Calculated properties

r²SCAN ΔSCF run on glassy InGaZnO4, O atom (of a hydroxyl; neighbours Ga at 2.09 Å (which has 5 O), In at 2.11 Å (5 O), Zn at 2.23 Å (5 O); H at 0.991 Å; 0.99 Å from the defect) at interstitial H (charge +1; as a hydroxyl; nearest metals In at 2.5 Å, Ga at 2.6 Å, Ga at 2.7 Å, Zn at 2.7 Å and In at 3.0 Å) (remark: a learned potential made the glass; without the cell's charged background, about 0.2 eV higher per unit of positive charge) finished: O 1s core-level binding energy shift relative to the O average in the defect-free film = 1.57 eV